DFT results

formula	symmetry	system	functional	average outward displacement of the defect's nearest neighbors [angstrom]	maximum host-atom displacement [angstrom]
Zr3Si3N8	R3	neutral Si vacancy, 28-atom cell	GGA-PBEsol	0.435	0.967
Al4InCuS8	R3m	Cu_S⁰ (next to 2 Al, 1 Cu and 1 In), 28 atoms/cell	GGA-PBE	-0.061	1.052
Sn2SeTe	R-3m	neutral Se vacancy, 28-atom cell	GGA-PBEsol	-0.225	0.258
WC-type molybdenum monocarbide	-	V_Mo⁰, 36 atoms/cell	GGA-PBE	0.108	0.130
ZrSSe	Imma	V_S⁰, 24 atoms/cell	r2SCAN meta-GGA	0.330	0.387
Hf3ZrMo8	R3m	neutral Hf vacancy (next to 3 Hf, 12 Mo and 1 Zr), 36-atom cell	GGA-PBEsol	-0.012	0.018
Mo4SSe7	Pm	neutral Se vacancy (site 2 of 7), 24-atom cell	PBE+D3(BJ)	-0.048	0.083
Bi2AuAgBa2	P-6m2	Bi_Au⁰, 24 atoms/cell	DFT-LDA	0.230	0.230